r2SCAN run on TcLiO₄ (Cmcm, No. 63) finished: median optical transition energy = 6.713 eV
HSE06+BSE run on SrAsH (R3m, No. 160), (0001) biaxial strain, ε = +1.5% finished: median optical transition energy = 3.864 eV
r2SCAN run on LiBa4Ta3O12 (Im-3m) finished: median optical transition energy = 8.766 eV
MS1 run on PoBiBr (P3m1, No. 156), +3% uniaxial deformation along [11-20] finished: median optical transition energy = 3.016 eV
PBEsol run on Pb₂CaO₅ (P-1, No. 2) finished: median optical transition energy = 4.255 eV
GW (G₀W₀@HSE06) run on LaNa₃As₂ (P-3m1, No. 164) (remark: doubtful: the result may have an error that comes from the set-up or the analysis) finished: median optical transition energy = 4.114 eV
PBEsol run on SnSr₂O₄ (P4₂/ncm, No. 138), -0.5% uniaxial deformation along [001] finished: median optical transition energy = 8.427 eV, strain energy per atom = 0.198 meV/atom, axial stress under uniaxial loading (tensile positive) = -0.751 GPa
r2SCAN run on HgSr₂Ge (Fm-3m, No. 225) finished: median optical transition energy = 0.653 eV
r2SCAN run on Ga₇P₂As₃Sb₂ (Cm, No. 8), at a pressure of 1 GPa finished: median optical transition energy = 4.135 eV
PBEsol run on Cs2CdAsH (P21/m) finished: median optical transition energy = 3.345 eV
LAK run on CaIrO3-type MgSiO₃ finished: median optical transition energy = 14.77 eV
LDA run on Pb₃Cl₂Br₄ (P-3m1, No. 164) finished: median optical transition energy = 5.208 eV
PBEsol run on Zn₄SSeTe₂ (I-42m, No. 121) finished: median optical transition energy = 4.791 eV, harmonic average of the effective mass of holes over crystal directions = 0.210 m_0
LAK run on rock-salt CdO finished: median optical transition energy = 6.398 eV
MN15-L run on Ta₂Bi₂BaO₉ (I4/mmm, No. 139) finished: median optical transition energy = 7.291 eV
PBEsol run on GaAlO3 (Pnma) finished: median optical transition energy = 10.16 eV